Simulation summary

clean molybdenum (110) surface, reaction MoCl5 → MoCl4* + Cl* at a full inhibitor layer of pyrrole (bound by pyrrole → C4H4N* + ½ H2; 4.6 per nm²), 1.54 nm² cell by optB88-vdW//r2SCAN+rVV10 (remark: not checked against measurements; the inhibitors move aside, over an unknown barrier; the top may be a constrained point on the way into the layer) => transition-state energy relative to the separated reactants -0.42 eV